Task: estimate the GGA-PBEsol result for Ru3CoNi2 [Cm].
Answer: shortest interatomic distance 2.503 angstrom

Task: estimate the GGA-PBEsol result for Mo4RuRh7Co4 [Fmm2].
Answer: polycrystalline longitudinal sound velocity 6.689 km/s, vt (polycrystal) 3.757 km/s and elastic-constant Debye temperature TD 529.5 K

Q: What does AFQMC give for TeS [C2]?
A: The cohesive energy of the solid is 2.647 eV per atom.

Q: What does r²SCAN give for V_Cd (q = 0) (site 1 of 2) in Cd2HgZn3S6 [P3m1] (36-atom cell) (remark: doubtful: the moment doesn't fit the electron count, so bands are partly filled on this k-mesh)?
A: The total spin moment per cell is 1.462 μB and the maximum site-projected spin moment is 0.208 μB.

Q: What does PET-OMAD-S (machine-learned potential) give for Mg2LaAu4Zn [R-3m]?
A: The atomic volume is 19.7 A^3/atom.

Task: estimate the vdW-DF3-opt1 result for NbVB [I4/mmm].
Answer: density of states within about 0.4 eV of the Fermi energy 0.470 states/eV per atom

Task: estimate the HSE result for Mg3SeS2 [Pm].
Answer: average bond length from Se to its 4 closest atoms 2.547 angstrom and average bond length from S to its 4 closest atoms 2.463 angstrom

Q: What does MS1 give for the (11-20) face of MgHfAs2 [R-3m] (9.5 Å film) (remark: doubtful: it includes the strain energy of another functional's geometry)?
A: The surface energy σ is 1.14 J/m2.